First-principles data

VGeSi [F222, No. 22] was studied in DFT (PBE), where its mean atomic volume equals 13.8 Å³/atom. Within DFT (PBE), Zn2SnGeO6 [R3, No. 146] (biaxial ε∥ = +1.5%, (0001) plane) is found to have a mean atomic volume of 11.0 Å³/atom.